Calculated properties

We ran ωB97M-V/SMD//B3LYP-D4 on the second intermediate in the aqueous cleavage of the Zr-N bond of ZrF3-NH2 (a cluster model of the oxidised surface of a nitride of Zr) by HF2⁻ (3 further explicit waters, etchant at 1 mol/L, a path on which the metal first binds the new group; at this point: with the bond whole and a new group other than water on the metal) and found that its Zr-N WBO (bond to leaving group) is 0.34, its intrinsic atomic orbital partial charge on the central zirconium atom is 1.89 e and its net atomic charge of the leaving N from IAO population analysis is -0.81 e.